Formula, Space group, System, Functional, Remark, Result
monoclinic Sc5GeS5, C2/m, -, HISS, -, electronic DOS in a window of about ±0.4 eV centered on the Fermi energy 0.175 states/eV per atom
monoclinic Nb3CN2, P21, -, HSE, doubtful: it includes the strain energy of another functional's geometry, ΔHf -1.05 eV/atom
(001)-oriented monoclinic LaSeO3F surface, P21/m, 6.7 Å slab, HISS, -, calculated minimum direct energy gap 6.696 eV
monoclinic Be2HgZnSe4, Cm, -, WC, doubtful: it includes the strain energy of another functional's geometry, ΔHf -0.55 eV/atom
(001)-oriented orthorhombic Mg2YPd surface, Cmcm, 8.2 Å slab, HSE, doubtful: it includes the strain energy of another functional's geometry, surface formation energy 0.99 J/m2
Hf5Pt3, I4/mcm, "neutral Hf vacancy (15-fold site), 32-atom cell", r²SCAN, -, electronic DOS in a window of about ±0.4 eV centered on the Fermi energy 0.896 states/eV per atom
(10-10)-oriented hexagonal Ag5Se surface, P-62m, 8.7 Å slab, HISS, doubtful, electronic DOS in a window of about ±0.2 eV centered on the Fermi energy 0.195 states/eV per atom
triclinic Hf2ZrC3, P-1, "W_Zr, 1 of 4 replaced", r2SCAN+SOC, -, electronic DOS in a window of about ±0.4 eV centered on the Fermi energy 0.178 states/eV per atom
(010)-oriented orthorhombic In3NP2 surface, Imm2, 11.9 Å slab, PET-MAD-S 1.6+D3(BJ) (machine-learned potential), -, surface formation energy 0.85 J/m2
cubic V15Al, Pm-3m, "neutral Va_V (site 1 of 4), 32 atoms per supercell", r2SCAN+rVV10, -, electronic DOS in a window of about ±0.4 eV centered on the Fermi energy 1.354 states/eV per atom
(11-20)-oriented trigonal CoPdNi4 surface, P3m1, 3.8 Å slab, AM05, -, magnetic moment 0.87 μB/atom
(110)-oriented tetragonal K5AuI4 surface, I4/mmm, 13.9 Å slab, HSEsol, doubtful: it includes the strain energy of another functional's geometry, surface formation energy 0.10 J/m2
tetragonal MgScNi, P4/mmm, -, SevenNet-0 (machine-learned potential), doubtful: it relaxed to a cell whose proportions differ from the given one's by over 8%; without LO-TO splitting, maximum zone-center phonon frequency (no LO-TO splitting) 274 cm-1
trigonal V8Ga2C3N3, P-3m1, -, HSE, -, K0 234 GPa
RbCaH3, Pm-3m, "Sr substituting for Ca, 1 in 8", LDA, -, calculated largest energy gap near the Fermi level 2.795 eV; calculated energy gap between occupied and unoccupied states 2.795 eV
orthorhombic La2Pt4InSi3, C222, -, TM, -, electronic DOS in a window of about ±0.4 eV centered on the Fermi energy 0.531 states/eV per atom
MnSn2SbO8, Cmmm, "neutral Sb-on-Sn antisite, 24-atom cell", HSE, -, electronic DOS in a window of about ±0.4 eV centered on the Fermi energy 0.063 states/eV per atom; electron spin polarization in an energy window around EF 97.12 %; total magnetization of the cell 8.997 μB; largest single-site spin moment (m_max) 4.034 μB
(010)-oriented monoclinic Ba3Au4Cu2 surface, C2/m, 6.9 Å slab, HSE, -, electronic DOS in a window of about ±0.2 eV centered on the Fermi energy 0.292 states/eV per atom
Au2Cu3InSn6, R-3, "neutral Cu vacancy (next to 1 Au, 1 In and 6 Sn), 24-atom cell", r²SCAN, -, average outward relaxation of the first-neighbor shell around the defect -0.065 Å; max. displacement of host atoms 0.204 Å
Ti2In5, -, "slab cut parallel to the (100) plane, roughly 10 Å in thickness, outermost In sites occupied by Ga", HSE, -, electronic DOS in a window of about ±0.2 eV centered on the Fermi energy 0.374 states/eV per atom; electron spin polarization in an energy window around EF -6.74 %; largest single-site spin moment (m_max) 1.317 μB
α-titanium, P63/mmc, "Co_Ti, 1 of 36 replaced", HSE, -, electronic DOS in a window of about ±0.4 eV centered on the Fermi energy 0.741 states/eV per atom
tetragonal Sc4HfCu5, P4/mmm, -, GGA-PBEsol, without LO-TO splitting, maximum zone-center phonon frequency (no LO-TO splitting) 242 cm-1
Ag2Cu2AlInGa2Se4Te4, C2, -, GGA-PBEsol, -, volume per atom 26.2 Å³/atom
PbSnSe2, R-3m, "(11-20) surface, 8.5 Å film", HISS, -, calculated Eg 1.35 eV